Computed values

r2SCAN+rVV10 predicts that melt-quenched amorphous (ZrO2)0.571(Bi2O3)0.143(TiO2)0.286 (remark: a learned potential made the glass) has a Cahill–Pohl κ_min at 300 K of 0.91 W/(m·K), a Cahill–Pohl κ_min in the high-temperature limit of 1.0 W/(m·K), a compressional wave velocity of 4.93 km s⁻¹ and a shear wave velocity of 2.61 km s⁻¹.

r2SCAN+rVV10 predicts that melt-quenched amorphous (ZrO2)0.782(Y2O3)0.117(HfO2)0.101 (remark: a learned potential made the glass) has a Cahill–Pohl κ_min at 300 K of 1.0 W/(m·K), a Cahill–Pohl κ_min in the high-temperature limit of 1.2 W/(m·K), a compressional wave velocity of 5.78 km s⁻¹ and a shear wave velocity of 3.02 km s⁻¹.